Compound  Symmetry  Case  Functional  Remark  Result
NbW<sub>3</sub>S<sub>3</sub>Se<sub>5</sub>  #8  neutral W-site vacancy (V<sub>W</sub>) (site 1 of 3), 24-atom cell  rMS-RPBEl  doubtful: the cell, or its vacuum, may be too small for this result  density of states within about 0.4 eV of the Fermi level 0.400 states/eV per atom
Sc2Pt4AlGe  Amm2  neutral Pt vacancy (next to 1 Al, 2 Ge, 4 Pt and 4 Sc), 24-atom cell  PBEsol  -  density of states within about 0.4 eV of the Fermi level 0.353 states/eV per atom
SrMg6Au4  P-6m2  neutral Au vacancy (9-fold site), 33-atom cell  rev-vdW-DF2  -  density of states within about 0.4 eV of the Fermi level 0.429 states/eV per atom
Ta<sub>3</sub>NbV  #12  -  PBEsol  -  density of states within about 0.4 eV of the Fermi level 1.383 states/eV per atom; shear modulus (Hill average) 57.98 GPa; Young's modulus (Hill average) 158.5 GPa; Poisson's ratio (Hill average) 0.366
Nb<sub>3</sub>O<sub>2</sub>N  #123  -  PBEsol  -  density of states within about 0.4 eV of the Fermi level 0.248 states/eV per atom; energy of mixing from NbO and NbN in the Pm-3m structure -101.7 meV/atom
BaPt<sub>2</sub>Cu<sub>3</sub>  #191  -  HSE06  -  density of states within about 0.4 eV of the Fermi level 0.253 states/eV per atom; shear modulus (Hill average) 41.41 GPa; Young's modulus (Hill average) 109.0 GPa; elastic constant C11 131.5 GPa; elastic constant C12 69.53 GPa; elastic constant C13 76.42 GPa
Ti<sub>2</sub>InN MAX phase  -  Rh on the In site (Rh<sub>In</sub>), 1 in 8  r2SCAN+SOC  -  density of states within about 0.4 eV of the Fermi level 0.486 states/eV per atom
Mg<sub>3</sub>Au<sub>4</sub>Sn  #229  Ga on the Sn site (Ga<sub>Sn</sub>), 1 in 4  PBEsol  -  density of states within about 0.4 eV of the Fermi level 0.289 states/eV per atom
Ti<sub>8</sub>Ga<sub>4</sub>CN<sub>3</sub>  #164  Al on the Ga site (Al<sub>Ga</sub>) (site 1 of 2), 8.33% Al  PBEsol  -  density of states within about 0.4 eV of the Fermi level 0.423 states/eV per atom
Si4C  Imm2  As substituting for Si (site 2 of 5), 1 in 40  GFN1-xTB (tight binding)  -  density of states within about 0.4 eV of the Fermi level 0.118 states/eV per atom
Fe<sub>2</sub>PtPd  #10  -  HSE06  doubtful: the cells may be in different spin or electronic states, so their differences needn't come from the stated change  density of states within about 0.4 eV of the Fermi level 0.329 states/eV per atom; spin polarisation near the Fermi level -46.58 %; largest spin moment on one atom 3.616 μB
YZnIn2  P4/mmm  La substituting for Y, 1 in 8  WC  -  density of states within about 0.4 eV of the Fermi level 0.407 states/eV per atom
Hf3TiTa4Si4  Amm2  -  PBEsol  -  density of states within about 0.4 eV of the Fermi level 0.504 states/eV per atom; energy of mixing from TiTaSi and HfTaSi in the I4/mmm structure 9.324 meV/atom
Sc<sub>4</sub>Pd<sub>2</sub>NiZn  #166  -  HSE06  -  density of states within about 0.4 eV of the Fermi level 0.541 states/eV per atom
nickel monoboride  #63  P on the B site (P<sub>B</sub>), 1 in 12  PBEsol+U  -  density of states within about 0.4 eV of the Fermi level 0.309 states/eV per atom
Y<sub>2</sub>AlCo<sub>2</sub>Ir  #12  -  SCAN+rVV10  -  density of states within about 0.4 eV of the Fermi level 0.924 states/eV per atom